{"formula": "Rb2OsCl4Br2", "sg": "I4/mmm", "xc": "mTASK", "magnetic moment [μB per atom]": 0.22}
{"formula": "ErFe2B2", "sg": "I4/mmm", "case": "(100) facet, 3.6 Å film", "xc": "r²SCAN", "remark": "doubtful: the cell isn't fully relaxed", "magnetic moment [μB per atom]": 1.52}
{"formula": "IrRh2Co2Ni3", "sg": "Fmmm", "xc": "BEEF-vdW", "magnetic moment [μB per atom]": 0.88}
{"formula": "Ni2Cu", "sg": "I4_1/amd", "case": "(001) facet, 20.9 Å film", "xc": "r²SCAN", "magnetic moment [μB per atom]": 0.38}